## Lu2Co2O3Se2 [I4/mmm]
PET-OMat-S (machine-learned potential) results
remark: not the ground state; without LO-TO splitting
ω_max(Γ): 559 1/cm

## C₈H₂₀AsLiO₄ [C2/c]
r²SCAN+D3(BJ) results
remark: without LO-TO splitting
ω_max(Γ): 3140 1/cm

## BaSrPb [P4/nmm]
PET-OMat-S (machine-learned potential) results
remark: without LO-TO splitting
ω_max(Γ): 123 1/cm

## Al1 Lu2 O6 Y1 [R3̄]
SevenNet-0 (machine-learned potential) results
remark: without LO-TO splitting
ω_max(Γ): 629 1/cm

## La3 Mg4 Y1 [P4/mmm]
WC results
remark: without LO-TO splitting
ω_max(Γ): 220 1/cm

## KTi2PbO6 [C2/c]
MACE-MPA-0 (machine-learned potential) results
remark: without LO-TO splitting
ω_max(Γ): 810 1/cm

## Ge1 Ni1 Ti1 [P6̄m2]
HSE06 results
remark: without LO-TO splitting
ω_max(Γ): 298 1/cm

## Co1 Fe3 Ni7 Pt1 [Pmmm]
PBEsol results
remark: without LO-TO splitting
ω_max(Γ): 282 1/cm

## Al1 Ir4 Nb2 Ti1 [R3̄m]
PET-OMat-S (machine-learned potential) results
remark: without LO-TO splitting
ω_max(Γ): 384 1/cm

## Al1 C1 Fe2 Pd1 [P4/mmm]
r2SCAN results
remark: doubtful; without LO-TO splitting
ω_max(Γ): 692 1/cm

## O6 Ta1 Y1 Zr1 [P3̄1c]
SevenNet-l3i5 (machine-learned potential) results
remark: without LO-TO splitting
ω_max(Γ): 711 1/cm

## Ag2 Al1 Cl6 Na1 [R3]
PBEsol results
remark: without LO-TO splitting
ω_max(Γ): 339 1/cm

## Fe1 Ge2 Rh1 Sr2 [P4̄m2]
SevenNet-0 (machine-learned potential) results
remark: without LO-TO splitting
ω_max(Γ): 241 1/cm

## As1 Ir1 S1 [Pmn2₁]
PET-OMat-S (machine-learned potential) results
remark: without LO-TO splitting
ω_max(Γ): 379 1/cm

## Au1 O2 Sr1 [R3̄m]
MACE-MPA-0 (machine-learned potential) results
remark: without LO-TO splitting
ω_max(Γ): 554 1/cm

## C₉H₆FeO₈ [P1̄], P = 0.5 GPa
PET-MAD-S 1.6+D3(BJ) (machine-learned potential) results
remark: without LO-TO splitting
ω_max(Γ): 3178 1/cm